DFT (PBEsol) run on Mo [Im-3m], randomly placed Ni atoms on Mo sites, 3.0 per 100 lattice sites finished: typical nearest-neighbor distance d(Ni–Ni) = 5.29 Å, typical interatomic distance from nickel to the closest molybdenum atom = 2.68 Å, typical nearest-neighbor distance d(Mo–Mo) = 2.68 Å